Computed values

r2SCAN+U shifted to the HSE06 gap run on WP4O12 (#15) finished: calculated blueshift of the absorption onset from the bandgap = 1.00 eV, E_onset (direct absorption, α = 10/μm) = 4.62 eV, absorption coefficient at 589 nm from direct transitions = 0.068 per μm, ideal solar conversion efficiency of a 0.5 micron thick PV cell without phonon-assisted absorption = 2.5 %
r2SCAN+rVV10 shifted to the HSE06 gap run on Tl2AgPSe4 (#82) finished: calculated blueshift of the absorption onset from the bandgap = 0.03 eV, E_onset (direct absorption, α = 10/μm) = 2.30 eV, absorption coefficient at 589 nm from direct transitions = 5.2 per μm, ideal solar conversion efficiency of a 0.5 micron thick PV cell without phonon-assisted absorption = 26.4 %
r2SCAN shifted to the HSE06 gap run on MnPdPtO6 (P-31c) finished: calculated blueshift of the absorption onset from the bandgap = 0.26 eV, E_onset (direct absorption, α = 10/μm) = 1.49 eV, absorption coefficient at 589 nm from direct transitions = 31 per μm, ideal solar conversion efficiency of a 0.5 micron thick PV cell without phonon-assisted absorption = 25.6 %
r2SCAN shifted to the HSE06 gap run on TlAg3Cl2F6 (#12) finished: calculated blueshift of the absorption onset from the bandgap = 0.09 eV, E_onset (direct absorption, α = 10/μm) = 0.78 eV, absorption coefficient at 589 nm from direct transitions = 22 per μm, ideal solar conversion efficiency of a 0.5 micron thick PV cell without phonon-assisted absorption = 20.6 %